[ωB97M-V//r2SCAN+rVV10] non-crystalline Al2O3 with 7.2 surface OH groups per square nanometer, reaction Si3H8 → SiH(SiH3)2* + H*, 1.11 nm² cell (remark: not checked against measurements; a product has no bond to the surface, and might desorb; one patch of a glass that a learned potential made; the slab has a lower form): reaction energy to the adsorbed products relative to the separated reactants (annealed surface) = -0.29 eV